DFT results

| Crystal | Space group | Case | Method | Remark | Enthalpy of formation [eV atom⁻¹] | lab value |
|---|---|---|---|---|---|---|
| Ni1 Si4 Ta3 | Pm, #6 | - | PET-OMat-S (machine-learned potential) | - | -0.33 | - |
| Mg₃Sb₂ (magnesium antimonide) | Pn3̄m, #224 | - | DFT (LDA) | - | -0.24 | Mg3Sb2 (P-3m1): formation enthalpy -68.1 kcal/mol |
| Ge2 Hf1 Si2 Ti1 | F222, #22 | - | DFT-PBEsol | - | -0.55 | - |
| B1 C1 La1 | I4mm, #107 | - | optB88-vdW | - | -0.02 | - |
| TlPbV2F9 | C2/c | - | PBE+U | - | -2.93 | - |
| Cu1 Fe1 O8 S2 | C2/m, #12 | - | DFT-PBEsol | - | -1.26 | - |
| Al2 Ga1 In1 O6 | R3, #146 | - | DFT-PBEsol | - | -2.42 | - |
| Gd1 Mo2 O8 Tl1 | P4/nnc, #126 | - | PBE+U | - | -2.41 | - |
| cubic Laves phase CaPd₂ | - | - | DFT (r2SCAN) | - | -0.72 | - |
| Cd13 Na1 | Fm3̄c, #226 | - | PET-OMat-S (machine-learned potential) | - | -0.02 | - |
| As2 Na1 Sn2 | R3̄m, #166 | - | AM05 | doubtful: it includes the strain energy of another functional's geometry | -0.24 | - |
| Ag4 Ca1 Cd1 La2 | P4/mmm, #123 | - | DFT-PBE | - | -0.28 | - |
| 1T-hafnium diselenide | - | - | SCAN | doubtful: it includes the strain energy of another functional's geometry | -1.47 | - |
| Al1 As5 Ga3 In1 | C2, #5 | C2 order with 50% unlike pairs | PBE+D3 | doubtful: it includes the strain energy of another functional's geometry | -0.35 | - |
| B1 In1 P2 | P3m1, #156 | - | DFT-PBE | - | 0.17 | - |
| Ge3 S1 Se2 | P3̄m1, #164 | - | DFT-PBE | doubtful: it includes the strain energy of another functional's geometry | -0.20 | - |
| Hg1 Pb1 S2 | P4̄m2, #115 | - | PET-OMat-S (machine-learned potential) | - | -0.22 | - |
| As1 In2 P1 | R3m, #160 | - | PW91 | - | -0.25 | - |
| Hf2 S3 Se3 Ti1 | P3m1, #156 | - | SevenNet-0 (machine-learned potential) | doubtful: it includes the strain energy of another functional's geometry | -1.36 | - |
| La2PbTiO6 | R-3 | - | SevenNet-l3i5 (machine-learned potential) | - | -2.81 | - |
| SiS₂ (silicon disulfide) | P6₃/mmc, #194 | - | PBE+D3 | - | -0.20 | SiS2 (Ibam): formation enthalpy -250.6 kJ/mol (298 K) |
| C2 Si1 Ti1 | P3m1, #156 | P3m1 order with 38% unlike pairs | PET-OMAD-S (machine-learned potential) | - | -0.10 | - |
| Al1 As3 Ga3 P1 | Pm, #6 | - | DFT-PBEsol | - | -0.36 | - |
| As1 Ga3 In1 Sb3 | Amm2, #38 | - | DFT (r2SCAN) | - | -0.22 | - |
| Au3 Sb2 Sn2 | Cm, #8 | - | PET-OMat-S (machine-learned potential) | - | -0.07 | - |
| Hf5 N6 Sn1 | C2/m, #12 | - | DFT (LDA) | doubtful: it includes the strain energy of another functional's geometry | -1.84 | - |
| Co9 Ta1 Ti1 W1 | P3m1, #156 | - | PET-OMat-S (machine-learned potential) | - | -0.20 | - |
| MgZnO2 | R-3m | - | DFT (LDA) | - | -2.20 | - |
| HfC (hafnium monocarbide) | R3m, #160 | - | DFT-PBEsol | - | -0.34 | HfC (Fm-3m): formation enthalpy -209.6 kJ/mol |
| Ge3 N8 Si3 | Pm, #6 | - | PET-OMat-S (machine-learned potential) | - | -0.60 | - |
| Ge1 S2 Sn1 | Pmc2₁, #26 | - | PBE+rVV10L | doubtful: it includes the strain energy of another functional's geometry | -0.44 | - |
| Al4 Bi1 P2 Sb1 | Pmm2, #25 | - | DFT-PBE | - | -0.27 | - |